DFT results

Q: What does r2SCAN meta-GGA give for the (010) wurtz-stannite CdAg2GeS4 surface (Ag2S2 termination above GeS)?
A: The isotropic surface stress f (tensile positive) is 0.1 N/m.

Q: What does r2SCAN meta-GGA give for the (11-21) hexagonal Au2Pt3Ba surface [#191] (a half-occupied layer of Pt termination above BaPt2Au2)?
A: The E_surf is 1.2 J/m2.